Computed values

Si dangling-bond center (•Si≡N3) with its Si replaced by B near the interface between SiO2 and the underlying Si3N4, 6.8 Å into the a-Si3N4 from interface 1 by HSE (remark: one site in one model; this method missed its lab check) => thermodynamic charge-state transition energy (0/-2) measured from the valence band top of amorphous Si3N4 3.03 eV